Ra2InSb2F (P-4m2) by r²SCAN+rVV10 -> mean atomic volume 33 Å³ per atom
ThHfSi2O8 (I-4m2, #119) by DFT (r2SCAN) -> calculated density 6.79 g/cm3, E_coh per atom 7.17 eV per atom